Calculated properties

yavapaiite-type BaHfP2O8, As(O) (site 3 of 3), sublattice concentration 1/32 by DFT (PBEsol) -> net spin magnetisation per cell 1 μ_B, largest local spin magnetic moment μ_spin 0.342 μ_B
rutile SnO2 [P42/mnm], Co substituting for Sn, 1 in 8 by mBJ -> net spin magnetisation per cell 1 μ_B, largest local spin magnetic moment μ_spin 1.222 μ_B
As4 K7 Nb1 [Pmn2_1], Ca(K) (3-fold site), sublattice concentration 1/14 by DFT (PBEsol) -> net spin magnetisation per cell 1 μ_B, largest local spin magnetic moment μ_spin 0.181 μ_B
Al1 O5 Sc1 Ti1 [Cmc2_1], Cl(O) (site 1 of 5), sublattice concentration 1/30 by HLE17 -> net spin magnetisation per cell 1 μ_B, largest local spin magnetic moment μ_spin 0.877 μ_B
Ca1 Cs2 F6 Mn1 [Fm-3m], O(F), sublattice concentration 1/18 by r²SCAN+rVV10 -> net spin magnetisation per cell 14 μ_B, largest local spin magnetic moment μ_spin 4.434 μ_B
antiferrodistortive strontium titanate, Zn(Ti), sublattice concentration 1/8 by r²SCAN+rVV10 -> net spin magnetisation per cell 2 μ_B, largest local spin magnetic moment μ_spin 0.188 μ_B
MnO [R-3m], Ag substituting for Mn, under -3.6% of biaxial strain in the (0001) plane, 1 in 14 by DFT (PBEsol) -> net spin magnetisation per cell 4 μ_B, largest local spin magnetic moment μ_spin 4.282 μ_B
As2 B4 P1 Sb1 [R3m], V(As)^{0} (site 1 of 2), 32-atom simulation cell by DFT (r2SCAN) -> net spin magnetisation per cell 1 μ_B
Ag1 Al3 Ti2 [R-3m], Si(Al), sublattice concentration 1/12 by DFT (r2SCAN) (remark: doubtful) -> net spin magnetisation per cell 6.001 μ_B
Rb6Ag3Cr3Se2Cl16 [P1], close pair by DFT (PBEsol) -> net spin magnetisation per cell 9 μ_B, largest local spin magnetic moment μ_spin 2.773 μ_B, pair interaction energy (negative = attractive) -1.142 eV
Al1 O4 V1 Zn1 [Imma], Ti(V), sublattice concentration 1/4 by hybrid DFT (HSE06) -> net spin magnetisation per cell 7 μ_B, largest local spin magnetic moment μ_spin 1.821 μ_B
BaPbF6 [R-3m], O substituting for F, 2.08% O by DFT (PBEsol) -> net spin magnetisation per cell 1 μ_B, largest local spin magnetic moment μ_spin 0.847 μ_B
Ag1 Co1 Cu3 [I4mm], V(Cu)^{0} (next to 4 Ag, 4 Co and 4 Cu), 25-atom simulation cell by r²SCAN+rVV10 -> net spin magnetisation per cell 9.4 μ_B, largest local spin magnetic moment μ_spin 1.953 μ_B
Li1 N2 V1 [I-42d], Hg(Li), sublattice concentration 1/8 by SCAN+rVV10 (remark: doubtful: the moment doesn't fit the electron count, so bands are partly filled on this k-mesh) -> net spin magnetisation per cell 0.778 μ_B, largest local spin magnetic moment μ_spin 0.186 μ_B
Ba5 Bi2 O2 [P4/mmm], Se(Bi) (12-fold site), sublattice concentration 1/8 by DFT (PBEsol) (remark: doubtful: the moment doesn't fit the electron count, so bands are partly filled on this k-mesh) -> net spin magnetisation per cell 0.524 μ_B, largest local spin magnetic moment μ_spin 0.008 μ_B
Ta2O5 [Cmmm], Mo substituting for Ta, 12.5% Mo by DFT (r2SCAN) -> net spin magnetisation per cell 1 μ_B
half-Heusler TmNiSb, Sb(Ni)^{0}, 24-atom simulation cell by hybrid DFT (HSE06) (remark: doubtful) -> net spin magnetisation per cell 15.82 μ_B
ordered Rb0.5K0.5SnBi [P3m1], V(Bi)^{0} (site 1 of 2), 24-atom simulation cell by HSEsol (remark: doubtful) -> net spin magnetisation per cell 0.998 μ_B
Lu2O2S (lutetium oxysulfide) [P-3m1], N(O), sublattice concentration 1/12 by r²SCAN+D4 -> net spin magnetisation per cell 1 μ_B, largest local spin magnetic moment μ_spin 0.641 μ_B
ferroelectric LiNbO3 [R3c], Si substituting for Li, 25% Si by DFT (PBEsol) -> net spin magnetisation per cell 2.997 μ_B, largest local spin magnetic moment μ_spin 0.619 μ_B
In2 Mg3 O8 Sn1 [Cm], Mg(In)^{0} (site 1 of 2), 28-atom simulation cell by r²SCAN+rVV10 -> net spin magnetisation per cell 1 μ_B, largest local spin magnetic moment μ_spin 0.230 μ_B
CaGe2O5 [P-1], Cr substituting for Ca, 1 in 4 by OFR2 -> net spin magnetisation per cell 4 μ_B, largest local spin magnetic moment μ_spin 3.678 μ_B
monoclinic gallium(III) sulfide, Cd(Ga) (site 2 of 2), sublattice concentration 1/12 by r²SCAN+rVV10 (remark: doubtful) -> net spin magnetisation per cell 0.333 μ_B, largest local spin magnetic moment μ_spin 0.085 μ_B
Y2CrMnO6 [P21/c], neutral manganese-on-yttrium antisite, calculated in a cell of 40 atoms by HSEsol (remark: not the ground state) -> net spin magnetisation per cell 32 μ_B, largest local spin magnetic moment μ_spin 4.366 μ_B